Simulation summary

C14 ZrAl2, neutral point defect V_Al (site 2 of 2), 36-atom cell, Al-rich growth conditions | r2SCAN (remark: doubtful: the reference from which the result counts may be unsound) | formation enthalpy: 2.34 eV
HfPtSi in F-43m, #216, neutral point defect V_Pt, 24 atoms per supercell, pure elements as reference | PBEsol+SOC | formation enthalpy: 3.04 eV